Calculated properties

Formula  Theory  Remark  Result  measured
Fm-3m Ni(110) on F-43m CdS(110)  r²SCAN+rVV10 with HSE06 band edges  this method failed a lab check: a barrier's change between two metals on one substrate  electron barrier -0.0564 eV; hole barrier 2.17 eV  Ni on CdS: Schottky barrier for electrons 0.45 eV (300 K)
P63/mmc PdTe(10-10) on P63/mmc RhTe(10-10)  r²SCAN+rVV10  -  work of separation 1.40 J/m²; shortest distance across 2.73 Å; contact potential 0.164 eV  -
cubic NaCl(110) with a zinc-blende BeTe(110) overlayer, lattice match 4  r²SCAN+rVV10  -  work of separation 0.285 J/m²; shortest distance across 2.00 Å; interface dipole 2.07 eV  -
Im-3m Ta(110) on Fd-3m Ge(110)  r²SCAN+rVV10  -  shortest distance across 2.53 Å; interface dipole 0.322 eV  -